DFT results

hexagonal Sn$_{6}$PdSe$_{2}$ (space group P$\bar{6}$2m, #189) by DFT (LDA) → calculated band gap E$_{g}$ 0.00 eV